Calculated properties

crystal	case	method	remark	result
a-HfO$_2$ (6.7 OH/nm²)	reaction [C6H5S]* + HfCl4 → Cl* + [C6H5S]HfCl3 at a full inhibitor layer of benzenethiol (bound by PhSH + OH* → C6H5S* + H2O; 4.2 per nm²), less one molecule per cell,, A = 1.19 nm², P = 10 Pa	transition-state theory on r2SCAN+rVV10	not checked against measurements; in the adsorbed product the ligand only bridges to the surface; one patch of a glass that a learned potential made; with estimated vibrations	Arrhenius activation energy of desorption of the gaseous product (250 °C) 0.92 eV; log10 of the prefactor of desorption of the gaseous product in s⁻¹ (250 °C) 20.0; log10 of the rate constant of desorption of the gaseous product in s⁻¹ (250 °C) 11.2
Si(001)-2×1 with adsorbed H on all spectator sites	band of the Ge-B stretch of BH2 bonded to Ge and Si (mixed with the Si-B stretch of BH2 bonded to Ge and Si; motion of the slab's own bonds; one mode per cell) at the reacting site after the step B2H6(g) → BH3* + BH3(g) (at the two atoms of one dimer (bare Si and bare Ge)), 2.4 nm² supercell	PBEsol	the product may have lower forms	mean length of the stretching bonds 2.110 Å
gas-phase reaction Al(NMe2)3 + H2S → Al(NMe2)2(SH) + HNMe2	-	r2SCAN-D4//PBE0-D3(BJ)	not checked against measurements	reaction enthalpy at 298 K -28.5 kJ/mol
hydroxylated α-cristobalite SiO$_2$(101) (4.9 OH/nm², single silanols)	etch step (*O)3SiF + H2(g) → (*O)2SiHF + *OH (H2 breaking the Si-O back bond), 1.63 nm² supercell	transition-state theory on HSE06-D3(BJ)//r2SCAN+rVV10	r2SCAN+rVV10 missed its lab check on barriers	log10 of the rate of crossing the barrier in s⁻¹ (from the gas at 1 Torr, per free site, 25 °C) -38.1; log10 of the rate of crossing the barrier in s⁻¹ (from the gas at 1 Torr, per free site, 250 °C) -20.1; log10 of the rate of crossing the barrier in s⁻¹ (from the gas at 1 Torr, per free site, 600 °C) -10.5
clean Cu(111) surface	reaction [C3H6Cl2Si]H* + RuO4 → [C3H6Cl2Si]ORuO2(OH)* at a full inhibitor layer of trichloro(propyl)silane (bound by Si(nPr)Cl3 → SiC3H7Cl2* + Cl*; 2.0 per nm²), 1.48 nm² surface unit cell	r2SCAN+rVV10	not checked against measurements	reaction energy (from the separated reactants to the adsorbed products) -0.82 eV
interstitial O$_2$ molecule in amorphous In-Ga-Zn oxide (In:Ga:Zn = 10:1:1)	charge -2, as a peroxide ion, with O bonded to In at 2.20 Å, In at 2.39 Å, In at 2.45 Å, and O bonded to In at 2.24 Å, In at 2.38 Å, In at 2.65 Å	r2SCAN	a learned potential made the glass	O-O bond length 1.500 Å; highest harmonic wavenumber of the defect's atoms, with the host held 820 cm-1; mean Bader charge of that O -0.74 e
hexagonal lanthanum oxide	O vacancy, O site with La coordination number 6 and average bond distance 2.73 Å, supercell moment 0 μB for charge +2, 1 μB for charge +1, metastable atomic arrangement for charge +2	DD-r2SCAN	the host also self-traps holes; such barriers missed their lab check, and real ones can be far lower	Marcus capture barrier (hole capture at charge +1) 1.62 eV
anatase TiO$_2$:Ba (1 Ba replacing Ti, 1 O vacancy, 8-formula-unit cell)	lowest-energy configuration found, relaxed at zero stress, space group Cm, ideal anatase axes a ≤ b, single domain, clamped, 0 K	LDA	the same calculation in r2SCAN+rVV10 missed its lab check; the anatase cell is probably only metastable; the anatase cell is partly reconstructed; functionals disagree over twofold along one direction; functionals give different space groups; the cell is polar, so this may be a frozen ferroelectric's response	mean static permittivity 37.7; static permittivity along a 61.1; static permittivity along b 30.9; static permittivity along c 21.0